Calculated properties

PBE gives PbSiO3 [Pm-3m, no. 221] ((111) in-plane biaxial strain of -0.8%) a lattice parameter a of 3.730 Å, a calculated density of 9.064 g/cc, an average nearest-neighbour interatomic distance of 2.018 Å, a shortest center-to-vertex distance in the Pb coordination polyhedron of 2.628 Å, a longest Pb bond length in the first coordination shell of 2.647 Å and a strain perpendicular to the (111) plane of 0.239 %. Measurements on unstrained PbSiO3 (phase not stated) find a density of 6.49 g/cm³ (given as specific gravity).

PBE gives a 2D sheet of MoWO6 (remark: doubtful: it includes the strain energy of another functional's geometry) a ΔH_f of -2.0 eV atom⁻¹.

PBEsol predicts that GdLaNi4 [F-43m] (on the lattice of GdLaPt4) has a largest local magnetic moment (spin contribution) of 6.796 Bohr magnetons.

PBE predicts that FeRuBi2O6 [R3, no. 146] ((0001) in-plane biaxial strain of -2.4%) (remark: not the ground state; doubtful) has a spin polarisation near the Fermi level of 42.60 % and a strain energy E_s of 10.01 meV atom⁻¹.